{"compound": "trigonal Ba3HfZrSnO9", "space_group": "#156", "method": "MACE-MPA-0+D3(BJ) (machine-learned potential)", "remark": "without LO-TO splitting", "highest phonon wavenumber at q = 0 (without LO–TO splitting) [1/cm]": 748}
{"compound": "tetragonal beryllium copper lead selenide (BeCu2PbSe4)", "space_group": "#121", "method": "PBEsol", "remark": "without LO-TO splitting", "highest phonon wavenumber at q = 0 (without LO–TO splitting) [1/cm]": 520}